{"compound": "cubic boron arsenide", "space_group": "F4̄3m", "system": "H_As defect, q = -1, S = 1/2, H relaxed off-site, no electron-phonon scattering, defect density 1e20 cm⁻³, RTA at 300 K", "method": "r2SCAN + T-matrix and Boltzmann transport", "remark": "this method missed its lab check on dopants that give free carriers; leaves out scattering by the defect's spin or reorientation", "upper cutoff frequency for 50% of the cumulative phonon thermal conductivity [THz]": 2.0, "phonon mean free path at 50% cumulative thermal conductivity [nm]": 450}
{"compound": "zinc blende Al0.83Sc0.17N with La on 2.08% of the cation sites", "system": "stress-free, one quasi-random Al39Sc8LaN48 cell", "method": "HSE06 on r2SCAN+rVV10 geometries", "remark": "this method missed its lab check", "computed Eg (counting any defect levels) [eV]": 3.78}
{"compound": "antipolar Pbca-ZrO₂ with 25% of the host cations replaced by titanium", "system": "fully relaxed, single Zr₂₄Ti₈O₆₄ SQS", "method": "r2SCAN+rVV10", "mean Ti charge state from Bader partitioning, positive for electron loss [e]": 2.35, "mean Zr charge state from Bader partitioning, positive for electron loss [e]": 2.69, "mean O charge state from Bader partitioning, positive for electron loss [e]": -1.30}
{"compound": "isolated neutral Se–Rh atom pair", "system": "pair energy minus the sum of the isolated-atom energies, lowest state found", "method": "scalar-relativistic MP2", "remark": "not checked against measurements", "potential energy of interaction with the atoms 1.8 Å apart [eV]": -1.579, "potential energy of interaction with the atoms 2 Å apart [eV]": -3.512}
{"compound": "interstitial carbon just below the rhodium (110) surface", "system": "1.6 C nm⁻², minimum-energy subsurface site no deeper than 2.15 Å", "method": "RPBE on rescaled rev-vdW-DF2 geometries", "remark": "the same calculation in rev-vdW-DF2 missed its lab check on pure metals", "C absorption energy relative to CH₄(g) − 2 H₂(g) (negative if exothermic) [eV]": 1.99, "energy relative to adsorbed C [eV]": 0.54}
{"compound": "reaction GaCl₂Br(g) + e⁻ → GaCl₂⁻(g) + Br(g)", "method": "ωB97M-V//ωB97X-D3(BJ)", "remark": "not checked against measurements", "thermochemical reaction threshold ΔE(0 K) [eV]": 0.35}
{"compound": "germanium-I", "system": "Tiᵢ defect, net magnetization 2 μB (q = +2), 3 μB (q = +1)", "method": "DD-r2SCAN + one-dimensional multiphonon theory with HSE06 coupling", "remark": "such values missed their lab check badly, and real capture can be far faster", "hole capture cross-section σp at 300 K via direct multiphonon emission, defect charge q = +1 before capture [cm²]": 7.5e-17}
{"compound": "Ga₂O₃ with an amorphous structure", "system": "Ga atom (with a share of the trapped electrons; neighbours O at 1.92, 1.97, 2.00 and 2.10 Å; nearest metal Ga at 2.43 Å; 5.37 Å from the defect) at interstitial H (charge -1; as a hydroxyl; nearest metals Ga at 2.4 Å, Ga at 2.4 Å, Ga at 2.5 Å, Ga at 2.8 Å and Ga at 3.2 Å)", "method": "r2SCAN", "remark": "not checked against measurements; a learned potential made the glass; metals trap two of the electrons, and in HSE06 such forms are almost never as stable as charge +1; includes a lasting rearrangement of the glass; without the cell's charged background, about 0.2 eV higher per unit of positive charge; with the core hole its sign may differ", "Ga 1s XPS binding energy shift (initial-state approximation) referenced to the mean of all Ga sites in the defect-free film [eV]": -0.41, "initial-state ΔBE(Ga 1s) vs. the same atom without the defect [eV]": 0.14}
{"compound": "wurtzite AlN alloyed with Sr and Si at 12.5% and 12.5% of the cation sites, respectively", "system": "fully relaxed, single Al₃₆Sr₆Si₆N₄₈ SQS", "method": "r2SCAN+rVV10", "κ⊥ (static, perpendicular to c, fixed strain)": 9.40, "static dielectric constant parallel to c at constant strain, ε∥^S": 10.23}
{"compound": "rutile-type TiO₂–HfO₂ superlattice with (110) interfaces", "system": "1/1 cation-layer stacking, stress-free, Pm symmetry", "method": "PBEsol", "remark": "not checked against measurements", "lowest zone-center optical phonon frequency of the 24-atom cell without LO-TO splitting [cm^-1]": 20, "maximum zone-center optical frequency ω_max for the 24-atom cell excluding LO-TO splitting [cm^-1]": 825}
{"compound": "the aqueous cleavage of the Si-Si bond of Si(SiH3)F2-SiH3 (a cluster model of silicon) by HCl", "system": "3 further explicit waters, etchant at 1 mol/L, its parts already together, associative path", "method": "LC-ωPBE-D3(BJ)/SMD//B3LYP-D4", "remark": "this method missed its lab check", "reactant-complex free energy at 25 °C, referenced to the free reactants [kJ mol⁻¹]": 12.9, "Gibbs free energy of the intermediate (adduct) relative to the separated reactants at 25 °C [kJ mol⁻¹]": 24.4, "Gibbs free energy of TS2 (Si–Si cleavage with 2 H transfers) relative to the separated reactants at 25 °C [kJ mol⁻¹]": 125.2, "ΔG of the product complex vs. separated reactants (25 °C) [kJ mol⁻¹]": -62.2}
{"compound": "interstitial selenium within the layer of free-standing single-layer 2H-WSe₂", "method": "HSE06", "remark": "the same atoms are lower as another defect; such sites, shapes and spins missed their lab check", "total magnetic moment (spin only) in charge state +2 [μ_B]": 0.0, "total magnetic moment (spin only) in charge state +1 [μ_B]": 1, "total magnetic moment (spin only) in charge state 0 [μ_B]": 2}
{"compound": "(100)-(2×1) Si₀.₅Ge₀.₅ with one Cl on each dimer atom", "system": "etch step (*Si)2GeCl2 + HCl(g) → (*Si)GeCl3 + *SiH (HCl breaking the Ge-Si back bond; once the site has reacted with 1 Cl2), four-coordinate germanium site, initial bond distances 2.14 and 2.24 Å to chlorine, 2.37 and 2.46 Å to silicon, 1.22 nm² cell", "method": "transition-state theory on rev-vdW-DF2//r2SCAN+rVV10", "remark": "r2SCAN+rVV10 missed its lab check on barriers; includes the strain of a crowded layer; one random arrangement of the alloy", "common logarithm of the reaction frequency per free site in s⁻¹ at 25 °C, gas supplied at 1 Torr": -15.9, "common logarithm of the reaction frequency per free site in s⁻¹ at 250 °C, gas supplied at 1 Torr": -7.6, "common logarithm of the reaction frequency per free site in s⁻¹ at 600 °C, gas supplied at 1 Torr": -3.1, "log10 of the unimolecular rate constant in s⁻¹ at 25 °C, adsorbed state to transition state": -9.6, "log10 of the unimolecular rate constant in s⁻¹ at 250 °C, adsorbed state to transition state": -0.4}
{"compound": "adsorbed Mg monomer on clean W₂N(001) in the tetragonal β-Mo₂N-type phase", "method": "rev-vdW-DF2", "remark": "the same calculation in r2SCAN+rVV10 missed its lab check on barriers; the surface is metastable, as it has a lower form", "lowest hopping diffusion barrier [eV]": 0.452}
{"compound": "LaRh3Ga2", "space_group": "P6/mmm", "system": "r2SCAN structure", "method": "HSE06", "product of bulk resistivity and electron mean free path for current along a, with constant mean free path [×10⁻¹⁶ Ω m²]": 23.7, "ρ₀λ product along c (constant mean free path approximation) [×10⁻¹⁶ Ω m²]": 5.85, "resistivity-mean free path product ρλ in the constant-λ approximation (from the orientationally averaged conductivity) [×10⁻¹⁶ Ω m²]": 11.7}
{"compound": "reaction Ru(EtCp)2(g) + 3/2 SiH3Cl(g) → RuSi(s) + 2 cyclo[C(CHCH3)CHCHCHCH](g) + 1/2 SiHCl3(g) + 3 H2(g)", "method": "ωB97M-V with measured sublimation enthalpies and rev-vdW-DF2's formation energy of the solid", "remark": "this method missed its lab check", "ΔH_298K for the reaction [eV]": 1.10}
{"compound": "MgO", "space_group": "Fm-3m", "system": "vacancy of Mg next to interstitial H, in its lowest form at each charge", "method": "HSEsol", "remark": "the supercell may bias an open shell's anisotropy; not checked against measurements", "minimum principal component of the elastic dipole tensor, charge state +1, Fermi level at the valence band maximum (positive for expansion) [eV]": 0.1, "intermediate principal value of the elastic dipole tensor (positive = expansive) for charge state +1, Fermi level at the VBM [eV]": 3.3, "largest elastic dipole eigenvalue at charge +1, Fermi energy at the valence-band maximum (positive if the lattice expands) [eV]": 3.9}
{"compound": "low quartz (silica)", "system": "Cuᵢ defect, net magnetization 0 μB (q = +1), 1 μB (q = 0)", "method": "r2SCAN", "remark": "one charge is never the lowest (negative U)", "offset ΔQ of the potential energy curve minima for charge states +1 and 0 [amu^½ Å]": 8.93, "ΔR_max between charge states +1 and 0 [angstrom]": 0.93}
{"compound": "In₂O₃ with an amorphous structure", "system": "O atom (bonded to 4 In at 2.10 to 2.27 Å), defect-free quenched configuration #2", "method": "HSE06 on r2SCAN geometries", "remark": "such values missed their lab check; a learned potential made the glass", "NQCC C_Q for ¹⁷O [MHz]": 1.63}
{"compound": "adsorbed Ag monomer on clean HfO₂(1̄11) (monoclinic phase)", "system": "no reaction with the surface", "method": "PBEsol", "remark": "the same calculation in r2SCAN+rVV10 missed its lab check", "−E_ads, relative to the free atom (positive for stable adsorption) [eV]": 0.77}
{"compound": "HZO (HfZrO₄)", "space_group": "P1̄", "system": "Pᵢ defect, chemically ordered alloy, growth conditions giving the lowest formation energy, Δμ(P) = 0 eV with respect to elemental P", "method": "r2SCAN with HSE06 band edges", "remark": "a lower state may be missing; an unsure finite-size correction; not checked against measurements", "ΔEf(q = +5) with the Fermi energy at the VBM [eV]": -9.60, "ΔEf(q = +4) with the Fermi energy at the VBM [eV]": -6.92}
{"compound": "bare RuAl(110)", "system": "C atom (in CH3Zn; bonded to 3 H and Zn) of reacted ZnMe2 (split into CH3Zn (on Ru) and CH3 (on Al and Ru)), coverage 1.00 per nm²", "method": "PBEsol ΔSCF on r2SCAN+rVV10 geometries", "remark": "its lab check passed, but had no case like this; other products may be lower", "C 1s BE (vs. EF, one-point calibration to experiment) [eV]": 283.08}
{"compound": "a shorted capacitor of wurtzite Al0.67Sc0.33N (0001) between Zr-ended ZrB2(0001) electrodes", "system": "8 cation planes thick, ordered alloy with zigzag chains of the rarer cation, AlB2-type ZrB2 strained to fit the film, abrupt single-domain model", "method": "RPBE on r2SCAN+rVV10 geometries", "remark": "not checked against measurements; carriers spilled into the film in r2SCAN+rVV10, so barriers and fields reflect a pinned band edge, not the interface", "out-of-plane internal field E_int in the film (positive if parallel to the polarization) [MV/cm]": 8.0}
{"compound": "(0001) surface of wurtzite CoO bearing 5.7 bridging OH groups per square nanometre, representing cobalt native oxide", "system": "reaction O-H* + Ru(dmbd)(CO)3 → O-Ru(CO)3(dmbd·H)* (Ru(dmbd)(CO)3 = tricarbonyl(2,3-dimethylbutadiene)ruthenium), in-plane cell area 1.40 nm², pressure of the gas 10 Pa", "method": "transition-state theory on optB88-vdW//r2SCAN+rVV10", "remark": "r2SCAN+rVV10 missed its lab check on sticking probabilities; a lower path may exist; this method nearly closes the oxide's gap; with estimated vibrations", "log10 of the rate constant from the adsorbed state in s⁻¹ at 250 °C": -2.6}